Simulation summary

Calculations on Hf3Sr2S8 (C2/m) with DFT (PBEsol) yield a cell volume per atom of 24.8 Å³ per atom.
Calculations on GaHgS2 (I4/mcm) with LAK yield a calculated electronic band gap of 0.00 eV.
With DFT (r2SCAN), we obtain for ZrAg3KSe4 (P-43m) a wavenumber of the lowest-lying optical phonon at the Brillouin zone centre (negative if imaginary) of 36.23 1/cm, a mean high-frequency relative permittivity of 4.864, a zero-frequency electronic refractive index (directional average) of 2.205 and a birefringence (n_e − n_o) of 0.000.
Calculations on L10 AuCu (P4/mmm) (+2% uniaxial strain along [110]) with hybrid DFT (HSE06) (remark: doubtful: it relaxed to a cell whose proportions differ from the given one's by over 8%) yield a D(E) averaged from about 0.2 eV below to about 0.2 eV above E_F of 0.222 states/eV per atom, an average v_F of 11.57 10⁵ m/s, a ΔE vs. the undeformed cell of 2.484 meV/atom and a uniaxial tensile stress (negative in compression) of 2.075 GPa.